Calculated properties

[r2SCAN+rVV10] Tl2SrNb2O7 (C2/m): mean electron mass = 0.62 electron masses
[r2SCAN] NaPtCd2 (Fm-3m): wavelength (dip in reflectance) = 480 nm, reflectance (dip in reflectance) = 47 %
[r2SCAN] MgHf5Ru6 (Immm): states at the Fermi level = 0.34 per eV per atom
[r2SCAN+rVV10] CdAs2 (I4122): gap slope with pressure = 6.4 meV/GPa, computed gap slope with log volume = -0.30 eV, computed least direct gap slope with log volume = -0.57 eV, hydrostatic bulk modulus = 46.6 GPa
[r2SCAN] SrPdAu4In (I-4m2): permittivity at 633 nm (ε1) = -8.8, permittivity at 633 nm (ε2) = 17
[HSE06] Na2CdCl4 (Pbam): computed least direct gap = 5.15 eV, computed band gap with spin-orbit coupling = 5.11 eV
[r2SCAN] CaLa3Pd8 (R3m): interband ε2 (0.5 eV) = 47, interband ε2 (0.75 eV) = 46, interband ε2 (1 eV) = 46, interband ε2 (1.25 eV) = 32, interband ε2 (1.5 eV) = 24, interband ε2 (2 eV) = 18
[r2SCAN] MnRh3Ga4 (P4/mmm): unscreened plasma energy of free electrons = 4.10 eV, least unscreened plasma energy over polarisations = 3.98 eV, lowest plasmon = 19.05 eV, sunlight absorbed by an opaque piece = 44 %, daylight through a 10 nm film = 28 %, width of hyperbolic range = 0.00 eV
[r2SCAN] CaRuPdSi2 (I-4m2): field gradient Vzz (Si) = -2.06 ×10²¹ V/m², field gradient's asymmetry (Si) = 0.05
[r2SCAN] Zr6Rh5Au (Immm): absorption of a small sphere in water (400 to 700 nm) = 20 μm²/μm³, absorption of a small sphere in water (700 to 1350 nm) = 4.8 μm²/μm³
[r2SCAN] NiPd6Pt2 (C2/m): states at the Fermi level = 1.22 per eV per atom
[r2SCAN] ScCuAuAl (F-43m): interband ε2 (3 eV) = 10, interband ε2 (5 eV) = 8.5
[HSE06] Tl2FeCl4 (P21): computed least direct gap = 3.48 eV, computed band gap with spin-orbit coupling = 3.33 eV
[r2SCAN] MnNiAs6 (C2/m): mean Bader charge (Mn) = 0.75 e, mean Bader charge (Ni) = 0.12 e, mean Bader charge (As) = -0.15 e
[r2SCAN] VMnRuIr (F-43m): nearest neighbours (Mn–Ir) = 2.61 Å, nearest neighbours (Mn–Ru) = 2.61 Å, nearest neighbours (V–Ru) = 2.61 Å
[r2SCAN] Y5GaS4 (I4/m): band centre from the Fermi level (filled shells, S 3p) = -5.22 eV